Simulation summary

Calculations on the band of the bend of OH bonded to Ga and In (the 2nd highest in wavenumber of 3 such; one mode per cell) at the reacting site before the step O-H* + O-SiH2(NEt2)* → (O)2SiH2* + HNEt2 (earlier: SiH2(NEt2)2 binds at O-H and loses NEt2 as HNEt2) on a-InGaZnO4 surface at a coverage of 6.9 OH/nm² (lateral cell size 1.2 nm²) with rev-vdW-DF2 (remark: not checked against measurements; one small patch, and a learned potential made the glass) yield an absolute IR intensity A per cell (E-field perpendicular to the surface) of 8.0 km/mol.

Calculations on a hafnium-for-tungsten substitution (Hf_{W}) in 2H-WS2 (using elemental reference phases for the atomic chemical potentials) with HSE06 (remark: a hybrid suits this metal reservoir poorly; not checked against measurements) yield a formation energy in the -2 charge state with the Fermi level at the valence band maximum of 0.24 eV.

Calculations on the formation of Al(CH2)(CH3)2 and OH from Al(CH3)3 and a free O atom via gas-phase abstraction with ωB97X-D3(BJ) yield a C–H bond distance (reacting bond, first reactant) of 1.10 angstrom, a Mayer bond order in reactant 1 of the C–H bond involved in the reaction of 0.94, a first reactant's Hirshfeld charge on aluminum of 0.59 e and a Hirshfeld atomic charge of the carbon at the reaction centre in the first reactant of -0.32 e.

With r2SCAN-D4/SMD//B3LYP-D4, we obtain for neutral Si–Ge bond hydrolysis in Si(GeH3)(OH)2–GeH3 (SiGe cluster model) in water (associative pathway in pure water, 4 extra explicit H2O) (remark: this method missed its lab check; ωB97M-V's barriers for Ge and SiGe are far above those from measured etch rates) a Gibbs energy of activation at 25 °C taken as the largest increase from the reactants or any preceding minimum of 57.3 kJ mol⁻¹ and a log₁₀(k_TST/s⁻¹) per bond (pure H₂O, 25 °C) of 2.7.

With ωB97X-D3(BJ), we obtain for the gas-phase protonolysis TS for VOCl3 + CH3OH → VO(CH3O)Cl2 + HCl (via the spin-singlet route) a breaking V–Cl bond length of 2.67 angstrom, a Mayer bond order (MBO) of the V–Cl bond being broken of 0.49, a breaking H–O bond length of 1.34 angstrom, a Mayer bond order (MBO) of the H–O bond being broken of 0.26, a length of the forming V–O bond of 1.87 angstrom and a Mayer bond order of the forming V-O bond of 0.77.

Calculations on the reaction SiH2I2* → SiHI2* + H* on Si-terminated tetragonal WSi2(112) precovered with 12.9 O per nm² (1.24 nm² cell) with harmonic transition-state theory on rev-vdW-DF2 (remark: this method missed its lab check on clean surfaces' barriers; the surface itself rearranges; may include a further rebuilding of the surface) yield a log₁₀(k_−1/s⁻¹), reverse step, per site with θ = 1 for each reacting adsorbate, T = 300 °C of -0.3 and a log10(reaction probability per collision from the gas) at 300 °C, site blocking by the layer ignored of -8.6.

With LAK on r2SCAN+rVV10 geometries, we obtain for As-doped γ-InSe (space group R3m), 6.25% As on the Se sublattice, 1.1×10²¹ cm⁻³ (bulk, neutral dopants in a periodic supercell, site with 3 In neighbors below the layer midplane (along z), pristine r2SCAN+rVV10 lattice constants, 3m site symmetry, SOC neglected) (remark: not checked against measurements; another form is close in energy, and other methods may prefer it) a depth of the Fermi level below the VBM (pristine host, same hole density, compensating jellium) of 0.461 eV.

With r2SCAN with half a core hole, we obtain for an O atom (of a hydroxyl; neighbours In at 2.20 Å (which has 6 O), In at 2.22 Å (6 O); H at 0.974 Å; 0.97 Å from the defect) at interstitial H (charge +1; as a hydroxyl; nearest metals Ga at 2.6 Å, In at 2.7 Å, In at 2.7 Å, Zn at 3.2 Å and Ga at 3.2 Å) in amorphous In-Ga-Zn oxide (In:Ga:Zn = 2:3:1) (remark: such values missed their lab check; a learned potential made the glass; includes a lasting rearrangement of the glass) a change in oxygen K-edge X-ray absorption onset energy from that of the same atom without the defect of 1.61 eV and a ΔE_centroid (O K-edge XAS, relative to the same atom without the defect) of 1.22 eV.

With harmonic transition-state theory on r2SCAN+rVV10//rev-vdW-DF2, we obtain for the reaction Ta(Cp)* → Ta* + (Cp)* on Si-terminated TaSi2(10-12) precovered with 15.7 Si per nm² (simulation cell of 1.53 nm² in the surface plane) (remark: the same calculation in rev-vdW-DF2 missed its lab check on clean surfaces' barriers; the surface itself rearranges; the layer rearranges into a lower form than its reference; an adsorbed state may be short-lived; the layer has a lower arrangement that the search missed; the layer is metastable; DFT didn't follow the whole path) a log₁₀(k_−1/s⁻¹), reverse step, per site with θ = 1 for each reacting adsorbate, T = 300 °C of -6.7.

Calculations on Si on Al's site next to a vacancy of N in wurtzite AlN (P63mc) (charge -3, spin 1/2, about Cs symmetry, nucleus: Al with 3 N at 1.91 to 1.93 Å and 1 Si at 2.35 Å, 2.35 Å from the atom with the most spin) with r2SCAN on HSE06 geometries yield an e²qQ/h of ²⁷Al of -6.21 MHz and a net spin within the atom's Voronoi cell of 0.024 electrons.

With PBEsol ΔSCF on HSE06 geometries, we obtain for an N atom (bonded to 4 Ga at 1.89 to 2.01 Å; 2.8 Å from the defect's centre; 1.4 Å into the GaN from the interface at the Ga face (0001) of GaN) at an O vacancy with added F (charge 0; spin moment 1 μB; 1.0 Å into the amorphous SiO2 from the interface at the Ga face (0001) of GaN) in a stack of SiO2/GaN system (polar GaN orientations) (remark: atoms' shifts narrowly missed their lab check; one small model of the interface) a N 1s initial-state shift referenced to the same atom without the defect of 0.35 eV and a final-state contribution to the N 1s core-level shift relative to the same atom without the defect of -0.16 eV.

Calculations on the protolytic elimination of HCl from VCl4 + HCOOH to form V(HCOO)Cl3 in the gas phase with collision-limit rate theory on CCSD(T)//ωB97X-D3(BJ) (remark: the same calculation in ωB97M-V missed its lab check on rates; no saddle was found, and the real rate may be far lower; a second search found a slower path, over a saddle) yield an upper bound on log10(k∞/cm³ molecule⁻¹ s⁻¹) at 100 °C of -12.3, an upper bound on log10(k∞/cm³ molecule⁻¹ s⁻¹) at 200 °C of -11.7, an upper bound on log10(k∞/cm³ molecule⁻¹ s⁻¹) at 300 °C of -11.3 and an upper bound on log10(k∞/cm³ molecule⁻¹ s⁻¹) at 400 °C of -11.1.